formula; case; method; remark; result
aqueous [GeCl2(OH)3]⁻; trigonal bipyramidal, singlet; ωB97M-V/SMD//B3LYP-D4 with no outer waters; -; "intrinsic atomic orbital (IAO) charge of the Ge atom 1.51 e; average IAO charge per Cl ligand -0.55 e; mean IAO partial charge on the OH ligands -0.47 e; IAO charge on the most positive H 0.401 e"
amorphous InGaZnO4 generated with a cooling rate of 3 K/ps; "H atom (neighbours Zn at 1.69 Å (which has 3 O), Zn at 1.87 Å (4 O), In at 2.18 Å (5 O); nearest O at 2.42 and 2.58 Å) at interstitial H (charge -1; as H on metal; nearest metals Zn at 1.7 Å, Zn at 1.9 Å, In at 2.2 Å, Ga at 2.7 Å and Ga at 3.1 Å)"; LAK on r2SCAN geometries; "such values missed their lab check, which had only other elements; a learned potential made the glass; usually not the lowest form at this charge; includes a lasting rearrangement of the glass"; "²H quadrupole coupling constant C_Q 0.041 MHz; ηQ 0.75"